DFT results

Crystal, Symmetry, Method, Remark, Net moment [μB/atom]
cubic SrPdBi, F-43m, r²SCAN+rVV10, -, 0.0
cubic Cs2LiNdF6, Fm-3m, DFT (PBE), 4f moments left out, 0.0
triclinic CoHfF6, P-1, r²SCAN+U, -, 0.4
orthorhombic Be2OF2, Cmc2_1, r²SCAN+rVV10, -, 0.0